Computed values

Calculations on a Si atom (bonded to 1 O at 1.66 Å and 3 Si at 2.29 to 2.61 Å; 1.4 Å from the defect's centre; 0.9 Å into the Si from the interface) at an O vacancy (charge 0; 0.4 Å into the Si from the interface) in a stack of Si(001)–SiO2 interface model 3 with HSE06 ΔSCF (remark: atoms' shifts narrowly missed their lab check; one small model of the interface; the frozen core made Si's shifts 12% too large in test molecules) yield a defect-induced shift in the Si 2p binding energy of the same atom of -0.55 eV.